r2SCAN+rVV10 on rescaled PBEsol geometries gives the open [112̄] step on the (111) surface of Ni (space group Fm3̄m) (obtained from the unreconstructed stepped (132) surface with single-layer steps and 4.9 Å terraces) (remark: this method missed its lab check) a step formation energy per period of 902 meV and a step formation energy per length of 212.2 meV/Å.